We ran PBE0-D3(BJ)/SMD//B3LYP-D4 on the aqueous oxidation of the Si-Si bond of SiH(OSiH3)2-SiH3 (a cluster model of silicon's native oxide) by H2SO5 (3 additional explicit water molecules, 1 M preassociated etchant, single-step oxidation) (remark: this method missed its lab check; the change with temperature is unreliable) and found that its log10 of the reaction rate per bond in 1/s from the Eyring equation at 80 °C with the preassociated etchant complex at 1 M is -2.7 and its log10 of the reaction rate per bond in 1/s from the Eyring equation at 130 °C with the preassociated etchant complex at 1 M is -2.0.
We ran r2SCAN-D4/SMD//B3LYP-D4 on the acetic acid attack in water that cleaves the In–As bond of an In(OH)2(H2O)-AsH2 cluster used to model InAs (3 added explicit waters, c(etchant) = 1 mol/L, via initial addition of the new group to the metal) (remark: this method missed its lab check; the metal has fewer neighbors than in many solids, so may react far more easily than its film; the metal may hold too few waters; ωB97M-V's barriers on metals are below measured ones) and found that its log10 of the pseudo-first-order Eyring rate constant per bond in s⁻¹ at 25 °C and 1 mol/L etchant is -3.5.
When NH3-mediated hydrolytic cleavage of the Si–H bond of SiF3-H in water (with 3 extra explicit water molecules and 1 M etchant, via an associative route) is calculated with DLPNO-CCSD(T)/CBS//B3LYP-D4 plus ωB97M-V/SMD solvation (remark: this method missed its lab check; the change with temperature is unreliable), the log10 of the pseudo-first-order Eyring rate constant per bond in s⁻¹ at 80 °C and 1 mol/L etchant is -2.7.
We ran LC-ωPBE-D3(BJ)/SMD//B3LYP-D4 on Si–N acid hydrolysis with H3O⁺(aq) at SiF2-NH in cyclo-SiF2NH(SiH2NH)3 (Si3N4 cluster model) (with 3 extra explicit water molecules and 1 M etchant, via an associative route) (remark: this method missed its lab check; the change with temperature is unreliable; ωB97M-V's Si-N barriers are far below those from measured etch rates) and found that its log10 of the pseudo-first-order Eyring rate constant per bond in s⁻¹ at 80 °C and 1 mol/L etchant is 3.5 and its log10 of the pseudo-first-order Eyring rate constant per bond in s⁻¹ at 160 °C and 1 mol/L etchant is 3.6.
We ran LC-ωPBE-D3(BJ)/SMD//B3LYP-D4 on HCl attack on the Hf-O bond of the cluster Hf(OH)3-OY(OH)2(H2O) representing doped or mixed HfO2, aqueous phase (1 M pre-complexed etchant, +3 explicit H2O, new metal-ligand bond forms first) (remark: this method missed its lab check; the change with temperature is unreliable; the metal has fewer neighbors than in many solids, so may react far more easily than its film; the metal may hold too few waters; ωB97M-V's barriers on metals are below measured ones; forms with a further bridge, which can be much lower, were left out) and found that its log10 of the reaction rate per bond in 1/s from the Eyring equation at 80 °C with the preassociated etchant complex at 1 M is 3.5.
We ran LC-ωPBE-D3(BJ)/SMD//B3LYP-D4 on Sc–O bond cleavage in the scandium silicate cluster model Sc(OH)2(H2O)–OSi(OH)3 by HF with H3O⁺ in aqueous solution (1 M pre-complexed etchant, +3 explicit H2O, new metal-ligand bond forms first) (remark: this method missed its lab check; the change with temperature is unreliable; the metal has fewer neighbors than in many solids, so may react far more easily than its film; the metal may hold too few waters; ωB97M-V's barriers on metals are below measured ones; forms with a further bridge, which can be much lower, were left out) and found that its log10 of the reaction rate per bond in 1/s from the Eyring equation at 80 °C with the preassociated etchant complex at 1 M is 5.0.
We ran PBE0-D3(BJ)/SMD//B3LYP-D4 on the aqueous scission of the silicon–nitrogen bond in Si(CH3)3-NHSiH3 (a molecular model for SiCN) by H3PO4 in the presence of H3O⁺ (1 M pre-complexed etchant, +3 explicit H2O, direct reaction, no adduct formed) (remark: this method missed its lab check; the change with temperature is unreliable; ωB97M-V's Si-N barriers are far below those from measured etch rates) and found that its log10 of the reaction rate per bond in 1/s from the Eyring equation at 80 °C with the preassociated etchant complex at 1 M is 7.3 and its log10 of the reaction rate per bond in 1/s from the Eyring equation at 160 °C with the preassociated etchant complex at 1 M is 6.8.
We ran PBE0-D3(BJ)/SMD//B3LYP-D4 on Si–C bond breaking by F⁻ in aqueous solution for SiF3–CH2Cl, a cluster model of an unexposed or plasma-treated low-k dielectric film (with 3 extra explicit water molecules and 1 M etchant, via an associative route) (remark: this method missed its lab check; the change with temperature is unreliable) and found that its log10 of the pseudo-first-order Eyring rate constant per bond in s⁻¹ at 80 °C and 1 mol/L etchant is -3.9.